trigonal Pt2 S3 Tl1 (space group P-3m1) by r²SCAN+rVV10 => total (electronic + ionic) dielectric constant 19.0
hexagonal In1 Mg1 Y1 (space group P-62m) by DFT (r2SCAN) => flat-surface absorptance averaged over the solar spectrum 41 %, localized surface plasmon resonance quality factor −ε1/ε2 at 633 nm 0.17, reflectance at 633 nm 60 %, daylight transmittance at a film thickness of 10 nm 19 %
orthorhombic Br2 Ca3 Ge1 (space group Immm) by r²SCAN+rVV10 => E_f -1.51 eV per atom
trigonal CsLaW2O8 (cesium lanthanum double tungstate) (space group P-3m1) by DFT (r2SCAN) => total (electronic + ionic) dielectric constant 6.7